{"formula": "ramsdellite-type TiO2", "observed": "TiO2 (anatase, I41/amd): band gap 3.3 eV (approximate value)", "xc": "DD-r2SCANH", "computed widest gap near the Fermi level [eV]": 4.494, "computed gap between filled and empty levels [eV]": 4.494}
{"formula": "orthorhombic EuH2", "sg": "#62", "case": "(010) facet, film thickness 5.4 Å", "xc": "GGA-PBEsol", "ionization energy [eV]": 1.93}
{"formula": "hexagonal Hf4C3Ge", "sg": "#194", "case": "neutral hafnium monovacancy (6-fold site), 48-atom supercell", "xc": "GGA-PBEsol", "density of states within about 0.4 eV of the Fermi level [states/eV per atom]": 0.231}
{"formula": "monoclinic Ge8SSe3Te4", "sg": "#6", "case": "bismuth atom occupying a tellurium lattice site (site 4 of 4), 1 in every 8 substituted", "xc": "OFR2", "remark": "doubtful: it includes the strain energy of another functional's geometry", "substitution energy [eV]": 1.03}
{"formula": "Sc3CoAg2", "sg": "Cmmm", "case": "(010) surface, 6.8 Å film", "xc": "HSE12s", "work function [eV]": 3.33}
{"formula": "Sn3Ge3Si", "sg": "Cm", "case": "In substituting for Sn (site 5 of 6), 1 in 18", "xc": "r²SCAN", "lattice constant a [Å]": 7.357, "lattice constant b [Å]": 4.245, "lattice constant c [Å]": 24.69, "mean distance from the doped site to its 4 nearest neighbours [Å]": 2.646, "change in volume per atom [%]": -0.208}
{"formula": "ScZrGe", "sg": "P4/nmm", "case": "(001) surface, 15.0 Å film", "xc": "LDA", "density of states within about 0.2 eV of the Fermi level [states/eV per atom]": 0.730}
{"formula": "hexagonal Nb3MnSe6", "sg": "#182", "xc": "r2SCAN+rVV10", "density of states within about 0.4 eV of the Fermi level [states/eV per atom]": 0.380, "spin polarisation near the Fermi level [%]": 40.17, "largest spin moment on one atom [μB]": 4.321}